the cesium cadmium selenide Cs2CdSe3 (Cc) was studied in r2SCAN+rVV10, where its cell volume per atom equals 38.0 Å³ per atom.